DFT results

| Crystal | Case | Functional | Remark | Log10 of the equilibrium fractional coverage by the intact molecule, ignoring reactions (250 °C) |
|---|---|---|---|---|
| pristine Ru(0001) | tricarbonyl(trimethylenemethane)ruthenium adsorbed on a full inhibitor layer of hexanethiol (bound by HexSH → C6H13S* + ½ H2; 5.7 per nm²), less one molecule per cell,, supercell area 1.57 nm², p_gas = 10 Pa | transition-state theory on rev-vdW-DF2//r2SCAN+rVV10 | not checked against measurements; with estimated vibrations | -9.6 |
| amorphous Si3N4 with 4.3 NH2 and 4.3 NH per nm² | Mo(CO)6 adsorbed on a full inhibitor layer of benzenethiol (bound by PhSH + NH2* → C6H5S* + NH3; 3.4 per nm²), 1.16 nm² cell, gas at 10 Pa | transition-state theory on rev-vdW-DF2//r2SCAN+rVV10 | not checked against measurements; one patch of a glass that a learned potential made; the slab has a lower form; with estimated vibrations | -9.8 |
| a-Al2O3 with an OH site density of 7.2 sites/nm² | SiCl4 adsorbed, supercell area 1.11 nm², p_gas = 10 Pa | transition-state theory on r2SCAN+rVV10 | not checked against measurements; includes a surface proton's move; one patch of a glass that a learned potential made; the slab has a lower form | -5.3 |
| a-HfO2 surface terminated by OH (6.7 nm⁻²), with Ru(dmbd)(CO)2 chemisorbed through loss of CO from Ru(dmbd)(CO)3 | H2 adsorbed, supercell area 1.19 nm², p_gas = 10 Pa | transition-state theory on HSE06-D3(BJ)//r2SCAN+rVV10 | not checked against measurements; one patch of a glass that a learned potential made; the precursor's own reaction is doubtful | -7.7 |
| pristine Mo(110) | Mo(CO)6 adsorbed on a full inhibitor layer of C6H6 (bound by C6H6 → C6H5* + ½ H2; 2.6 per nm²), supercell area 1.54 nm², p_gas = 10 Pa | transition-state theory on optB88-vdW//r2SCAN+rVV10 | not checked against measurements; it binds more strongly between the inhibitors; with estimated vibrations | -7.3 |
| methylated amorphous SiO2 with 2.8 Si-CH3/nm² and 1.4 OH/nm² (model of SiOCH) | bis(ethylcyclopentadienyl)ruthenium adsorbed on a full inhibitor layer of 1,3-dimethylimidazol-2-ylidene (bound by IMe + H* → C5H9N2*; 0.7 per nm²), supercell area 1.45 nm², p_gas = 10 Pa | transition-state theory on r2SCAN+rVV10 | not checked against measurements; one patch of a glass that a learned potential made; the slab may have a lower form; with estimated vibrations | -6.5 |
| hydroxylated m-ZrO2(-111) slab carrying 4.5 bridging OH per nm² | tricarbonyl(trimethylenemethane)ruthenium adsorbed on a full inhibitor layer of trimethoxy(propyl)silane (bound by Si(nPr)(OMe)3 + H* → SiC5H13O2* + CH4O; 2.3 per nm²), supercell area 1.33 nm², p_gas = 10 Pa | transition-state theory on rev-vdW-DF2//r2SCAN+rVV10 | not checked against measurements; with estimated vibrations | -10.7 |
| pristine Pt(111) | MoF6 adsorbed, supercell area 1.07 nm², p_gas = 10 Pa | transition-state theory on r2SCAN+rVV10 | a structure isn't fully relaxed; its electronic state is in doubt | -5.6 |
| bare W(110) | (cyclopentadienyl)tris(dimethylamido)hafnium adsorbed on a full inhibitor layer of trimethylamine (bound by NMe3 → C3H8N* + ½ H2; 3.4 per nm²), less one molecule per cell,, 1.48 nm² cell, gas at 10 Pa | transition-state theory on rev-vdW-DF2//r2SCAN+rVV10 | not checked against measurements; with estimated vibrations | -7.2 |
| bare TiN(100) | dichlorodimethylsilane adsorbed, 1.16 nm² cell, gas at 10 Pa | transition-state theory on r2SCAN+rVV10 | not checked against measurements | -0.1 |
| a-InGaZnO4 with an OH site density of 6.9 sites/nm² | tetrakis(dimethylamido)hafnium adsorbed on a full inhibitor layer of (dimethylamino)trimethylsilane (bound by SiMe3(NMe2) + H* → SiC3H9* + C2H7N; 3.4 per nm²), supercell area 1.16 nm², p_gas = 10 Pa | transition-state theory on optB88-vdW//r2SCAN+rVV10 | not checked against measurements; one patch of a glass that a learned potential made; the slab has a lower form; with estimated vibrations | -7.8 |
| pristine Cu(111) | RuO4 adsorbed, supercell area 0.88 nm², p_gas = 10 Pa | transition-state theory on r2SCAN+rVV10 | - | 0.0 |